Simulation summary

We ran r²SCAN on MgPt₄In₃ intermetallic in I4/mmm and found that its principal component of the electric field gradient at the platinum site is -12.6 ×10²¹ V/m² and its Pt quadrupolar asymmetry parameter η_Q is 0.04.
We ran r2SCAN+rVV10 on the 197Au Mössbauer spectrum of Ca3AuSn3Bi2 in P-62m and found that its Au Mössbauer ΔE_Q is -0.65 mm/s, its principal component of the electric field gradient at the gold site is -6.16 ×10²¹ V/m² and its Au quadrupolar asymmetry parameter η_Q is 0.00.